Simulation summary

Ba2 Ga3 Sn1 (Pmm2, No. 25), neutral vacancy on the Ba sublattice (next to 10 Ga and 2 Sn), 24-atom cell by r2SCAN -> average outward displacement of the defect's nearest neighbors 0.052 Å, maximum change in position of a host atom 0.134 Å
Al3 N7 Sc4 (Cm, No. 8), neutral vacancy on the N sublattice (site 3 of 7), 42-atom cell by r2SCAN -> average outward displacement of the defect's nearest neighbors 0.073 Å, maximum change in position of a host atom 0.108 Å
CuZr2Sb3 (P-4m2), neutral Cu vacancy, 24-atom cell by PBEsol -> average outward displacement of the defect's nearest neighbors 0.019 Å, maximum change in position of a host atom 0.040 Å
Co3 Ge1 Ni1 Si1 (Pmn21, No. 31), neutral vacancy on the Si sublattice, 24-atom cell by r2SCAN -> average outward displacement of the defect's nearest neighbors -0.186 Å, maximum change in position of a host atom 1.784 Å
CaCuO2 (Cmmm), neutral Cu vacancy (10-fold site), 32-atom cell by r2SCAN -> average outward displacement of the defect's nearest neighbors 0.900 Å, maximum change in position of a host atom 0.900 Å
Hf2 Rh3 Y1 (P4/mmm, No. 123), neutral vacancy on the Y sublattice, 24-atom cell by r2SCAN -> average outward displacement of the defect's nearest neighbors 0.004 Å, maximum change in position of a host atom 0.126 Å
Cd4 S5 Te2 Zn3 (R3m, No. 160), neutral antisite Te on the Cd sublattice (site 2 of 4), 42-atom cell by r2SCAN -> average outward displacement of the defect's nearest neighbors 0.186 Å, maximum change in position of a host atom 0.445 Å
Cu1 Mn5 S8 (F-43m, No. 216), neutral vacancy on the S sublattice (next to 1 Cu and 3 Mn), 28-atom cell by PBEsol -> average outward displacement of the defect's nearest neighbors 0.269 Å, maximum change in position of a host atom 0.378 Å